We ran r²SCAN+rVV10 on the band of the antisymmetric Si-C stretch of CH3 bonded to Si (mixed with the rock of CH3 bonded to Si; skeletal bend at Si bonded to two C and two O; one mode per cell) at the reacting site after the step O-H* + SiMe3(OMe) → O-SiMe2(OMe)* + CH4 on alpha-cristobalite SiO$_2$ (101) surface carrying 4.9 × 10¹⁴ single silanols/cm² (lateral cell size 1.6 nm²) (remark: such values missed their lab check in r2SCAN+rVV10; the product may have lower forms) and found that its harmonic wavenumber is 813 cm⁻¹ and its vibrational wavenumber in the harmonic approximation with hydrogen exchanged for deuterium is 727 cm⁻¹.